{"compound": "monoclinic AuSbO3", "space_group": "C2/m, No. 12", "method": "r2SCAN+SOC", "remark": "The undoped crystal's own electrons and holes change the coefficient by 10 μV/K or more up to 10²⁰ per cm³ at 300 K, up to 10²⁰ at 600 K and up to 10²¹ at 900 K, and the second set's often at heavier doping and lower temperature too. Those values, of which some even have their sign reversed, hang on the overlap, and on giving electrons and holes the same relaxation time. r2SCAN can close a real gap. HSE06 gives these bands a gap of 0.44 eV", "undoped electrical conductivity over relaxation time along the third principal axis at 300 K [×10¹⁸ per Ω m s]": 2.2, "undoped electrical conductivity over relaxation time along the third principal axis at 600 K [×10¹⁸ per Ω m s]": 5.2, "undoped electrical conductivity over relaxation time along the third principal axis at 900 K [×10¹⁸ per Ω m s]": 8.3}
{"compound": "TmH3", "space_group": "P-3c1", "method": "r2SCAN+SOC", "remark": "The undoped crystal's own electrons and holes change the coefficient by 10 μV/K or more up to 10¹⁹ per cm³ at 300 K, up to 10²⁰ at 600 K and up to 10²⁰ at 900 K, and the second set's often at heavier doping and lower temperature too. Those values hang on the gap, and on giving electrons and holes the same relaxation time. r2SCAN can close a real gap. In the DFT code and without spin-orbit coupling, HSE06 gives these bands a gap of 0.12 eV", "undoped conductivity σ along lattice vector a divided by scattering time τ at 300 K [×10¹⁸ per Ω m s]": 3.7, "undoped conductivity σ along lattice vector a divided by scattering time τ at 600 K [×10¹⁸ per Ω m s]": 5.4, "undoped conductivity σ along lattice vector a divided by scattering time τ at 900 K [×10¹⁸ per Ω m s]": 7.3, "ratio of c-axis electrical conductivity to relaxation time at 300 K without doping [×10¹⁸ per Ω m s]": 3.6, "ratio of c-axis electrical conductivity to relaxation time at 600 K without doping [×10¹⁸ per Ω m s]": 5.4, "ratio of c-axis electrical conductivity to relaxation time at 900 K without doping [×10¹⁸ per Ω m s]": 7.2}